| Crystal | Symmetry | Case | Functional | Computed band gap [eV] |
|---|---|---|---|---|
| C28H30O2S2 | P-1 | - | SCC-DFTB+LJ (tight binding) | 1.7 |
| CsNa2PO4 | I-42m | - | HSE06 | 5.7 |
| SrRu2Ga5 | Immm | +3% shear strain between [010] and [100] | HISS | 0.0 |
| Sr2Ni4Mg3Zn3 | Cmmm | - | HISS | 0.0 |